Computed values

At the B3LYP-D4/C-PCM level, the aqueous cleavage of the Si-Br bond of Si(SiH3)3-Br (a cluster model of silicon after a halogen's etch) by HF2⁻ (2 further explicit waters, etchant at 1 mol/L, associative path) (remark: this method missed its lab check; rough, as its top isn't a saddle) shows a Gibbs energy rise at 25 °C (between the two points that set ωB97M-V's barrier) of 36.9 kJ/mol.

According to rev-vdW-DF2, OH on Se's site in free-standing monolayer GeSe (puckered) (remark: one charge is never the lowest in HSE06 (negative U); such values missed their lab check) has a transition level above valence band (+1/0) of 0.60 eV, a transition level below conduction band (+1/0) of 0.59 eV, a transition level relative to the vacuum level (+1/0) of -4.11 eV, a transition level above valence band (0/-1) of 0.38 eV, a transition level below conduction band (0/-1) of 0.81 eV and a transition level relative to the vacuum level (0/-1) of -4.33 eV.

According to HSE06, vanadium substituting for silicon neighboring chlorine substituting for carbon in 4H-SiC (P6<sub>3</sub>mc) (4H polytype, charge 0, spin 1, on the quasi-cubic site of C and the quasi-cubic site of Si, about Cs symmetry, nucleus: C with 3 Si at 1.84 Å and 1 V at 1.98 Å, 1.98 Å from the atom with the most spin, mean of 3 alike) has a principal ¹³C hyperfine value (smallest in size) of -7.76 MHz, a principal ¹³C hyperfine value (middle in size) of -11.7 MHz, a principal ¹³C hyperfine value (largest in size) of -13.0 MHz and a core-polarization part of the isotropic ¹³C hyperfine coupling of 1.39 MHz.

At the r2SCAN on r2SCAN+rVV10 geometries level, intact adsorbed RuO4 on Al(111) (clean surface) (coverage 0.91 per nm²) (remark: at best metastable, as a reacted form is lower) shows a work function with the adsorbate of 5.08 eV.

According to G0W0@ωB97X-D3(BJ)//ωB97X-D3(BJ), gaseous SiMe3Et (name: ethyltrimethylsilane) (remark: not checked against measurements) has a binding energy of occupied level 11 (counted from the highest, with levels of like energy grouped) of 20.2 eV, a binding energy of occupied level 12 (counted from the highest, with levels of like energy grouped) of 22.0 eV, a binding energy of occupied level 13 (counted from the highest, with levels of like energy grouped) of 22.8 eV and a binding energy of occupied level 14 (counted from the highest, with levels of like energy grouped) of 24.0 eV.

At the RPBE//rev-vdW-DF2 level, the reaction AlCl3* → AlCl2* + Cl* on Al-terminated RuAl(100) precovered with 1.9 PF3 per nm² (1.07 nm² cell) (remark: the clean surface's value is doubtful) shows an energy of the transition state less that on the clean surface, both relative to the gas of 0.20 eV.

At the PBE0-D3(BJ) on r2SCAN+rVV10 geometries level, one He atom in amorphous CaMgSi2O6 (at one cell's lowest site, centred 2.9 Å from the nearest atom of the undisturbed glass, closest contact He to O 2.91 Å) (remark: not checked against measurements; a learned potential made the glass) shows a solution energy (from the free gas, negative if bound) of -0.06 eV.

According to HISS, a Fe<sub>Ti</sub> center in anatase (TiO<sub>2</sub>) (net spin 3 μB at charge +1 and 4 μB at charge 0) (remark: the same atoms are lower as another defect; such values missed their lab check) has an emission width at 0 K (electron capture at charge +1) of 0.70 eV.

At the r2SCAN level, an O atom (bonded to 4 Zn; 3.55 Å from the defect) at interstitial H (charge -1; as H on metal; nearest metals Zn at 1.7 Å, Zn at 2.0 Å, Zn at 2.4 Å, Zn at 2.5 Å and Zn at 2.9 Å) in a-GaZnO (Ga:Zn = 1:5) (remark: such values missed their lab check; a learned potential made the glass; usually not the lowest form at this charge) shows a quadrupole coupling C_Q of ¹⁷O of -1.90 MHz and a field-gradient asymmetry η of 0.57.

At the r2SCAN level, the fcc Ir Σ5(001) twist GB with Sn solute (substituting for Ir, 1.35 solute atoms per nm²) shows a shortest Sn-Ir distance of 2.80 Å, a Bader charge of the Sn solute of 1.11 e and an expansion normal to the boundary, relative to the clean one of 0.05 Å.

According to r2SCAN, the V<sub>La</sub>-Zr<sub>La</sub> associate in A-type La<sub>2</sub>O<sub>3</sub> (charge -2) has a Bader charge of O (mean over 2 atoms 4.7 Å from the defect's centre) of -1.42 e, a Bader charge of La (one atom 5.0 Å from the defect's centre) of 2.10 e, a Bader charge of La (one atom 5.9 Å from the defect's centre) of 2.07 e and a Bader charge of La (one atom 7.0 Å from the defect's centre) of 2.07 e.

At the r2SCAN-D4//ωB97X-D3(BJ) level, the gas-phase dissociative electron attachment e⁻ + CuF(hfac) → Cu(hfac)⁻ + F (hfac: hexafluoroacetylacetonato) (remark: not checked against measurements) shows a thermochemical threshold energy at 0 K of 2.35 eV.